{"formula": "TaNbN2", "sg": "P-3m1, #164", "xc": "PET-MAD-S 1.6 (machine-learned potential)", "formation enthalpy [eV per atom]": -1.30}